Au2Te2Se (space group No. 12) by r2SCAN => energy of formation 0.01 eV/atom
Ga4NP3 (space group No. 38) by HSE12 => computed smallest direct gap 0.221 eV
HgGa2Se2 (space group No. 166) by PBEsol => lattice constant a 3.734 Å, lattice constant c 32.65 Å, density 6.292 g/cm³, mean distance to the nearest neighbour 2.701 Å
MgCd4Te5 (space group I-4) by LDA => hole mass (harmonic mean over directions) 0.181 m_e
Ga2Al3P4As (space group No. 44), at 8 GPa by GW (G0W0 from r2SCAN) => computed smallest direct gap 2.247 eV
Mg3ZnO4 (space group No. 156) by Hartree-Fock => computed smallest direct gap 12.40 eV
SiSn (space group No. 166), +1% uniaxial strain along [0001] by LDA => density of states within about 0.2 eV of the Fermi level 0.235 states/eV per atom, mean Fermi velocity 4.762 10⁵ m/s
B6AsP3Sb2 (space group No. 1) by PBEsol => bulk modulus 140 GPa
Ra2YMoO6 (space group No. 225), -1.5% biaxial strain in the (001) plane by PBEsol (remark: without LO-TO splitting) => top optical phonon 781 cm-1
Ta4CuPtAl4 (space group No. 38) by PET-OMat-S (machine-learned potential) => volume 16.0 Å³/atom
cubic NO2 (space group No. 204) by rVV10 => computed smallest direct gap 2.629 eV
NiO2 (space group No. 186), +1.5% biaxial strain in the (0001) plane, other dimensions held by HSE06+D3 => computed smallest direct gap 2.668 eV, energy relative to the unstrained cell 6.415 meV/atom, mean in-plane stress, positive in tension 6.807 GPa
LaAuZnAl2 (space group No. 119) by HSE06 => lowest optical phonon at the zone centre (negative if imaginary) 54.42 cm⁻¹
BaCdH2O2F2 (space group Pm) by r2SCAN => mean electron mass 0.48 m_e
VMoN2 (space group Amm2) by PET-OMat-S (machine-learned potential) => bulk modulus 351 GPa
LiBeAs (space group P4/nmm), +3% biaxial strain in the (100) plane by PBEsol (remark: without LO-TO splitting) => top optical phonon 547 cm-1